DFT results

magnesium antimonide Mg7Sb [Fm-3m] | r²SCAN | plasma frequency: 5.56 eV | rms Fermi velocity: 8.71 ×10⁵ m/s | resistivity times mean free path: 14.4 ×10⁻¹⁶ Ω m²
Hf3Zr13 [Amm2] | r²SCAN | plasma frequency: 3.75 eV | rms Fermi velocity: 4.21 ×10⁵ m/s | resistivity times mean free path: 15.8 ×10⁻¹⁶ Ω m² | lowest plasma frequency: 3.61 eV | highest plasma frequency: 3.88 eV | resistivity times mean free path along best axis: 13.2 ×10⁻¹⁶ Ω m²
Zr6Mn7 [C2/m] | r²SCAN | plasma frequency: 2.02 eV | rms Fermi velocity: 1.72 ×10⁵ m/s | resistivity times mean free path: 22.4 ×10⁻¹⁶ Ω m² | lowest plasma frequency: 1.80 eV | highest plasma frequency: 2.14 eV | resistivity times mean free path along best axis: 20.2 ×10⁻¹⁶ Ω m²
yttrium aluminum telluride Y3AlTe [C2/m] | r2SCAN+rVV10 | plasma frequency: 1.69 eV | rms Fermi velocity: 2.63 ×10⁵ m/s | resistivity times mean free path: 46.9 ×10⁻¹⁶ Ω m² | lowest plasma frequency: 1.00 eV | highest plasma frequency: 2.53 eV | resistivity times mean free path along best axis: 21.6 ×10⁻¹⁶ Ω m²
zirconium titanium arsenide ZrTi3As2 [I4mm] | r²SCAN | plasma frequency: 3.49 eV | rms Fermi velocity: 3.97 ×10⁵ m/s | resistivity times mean free path: 16.6 ×10⁻¹⁶ Ω m² | lowest plasma frequency: 2.03 eV | highest plasma frequency: 4.02 eV | resistivity times mean free path along best axis: 12.7 ×10⁻¹⁶ Ω m²
Ca-Pt-Al compound CaPt3Al5 [Cmcm] | r²SCAN | plasma frequency: 4.42 eV | rms Fermi velocity: 6.14 ×10⁵ m/s | resistivity times mean free path: 17.0 ×10⁻¹⁶ Ω m² | lowest plasma frequency: 2.68 eV | highest plasma frequency: 5.56 eV | resistivity times mean free path along best axis: 11.7 ×10⁻¹⁶ Ω m²
MgRh4 [I4/m] | r²SCAN | plasma frequency: 3.53 eV | rms Fermi velocity: 2.68 ×10⁵ m/s | resistivity times mean free path: 12.3 ×10⁻¹⁶ Ω m² | lowest plasma frequency: 3.36 eV | highest plasma frequency: 3.86 eV | resistivity times mean free path along best axis: 10.3 ×10⁻¹⁶ Ω m²
Sc-Ni-Zn compound Sc2NiZn [P4/mmm] | r²SCAN | plasma frequency: 4.92 eV | rms Fermi velocity: 5.15 ×10⁵ m/s | resistivity times mean free path: 10.7 ×10⁻¹⁶ Ω m² | lowest plasma frequency: 4.38 eV | highest plasma frequency: 5.17 eV | resistivity times mean free path along best axis: 9.85 ×10⁻¹⁶ Ω m²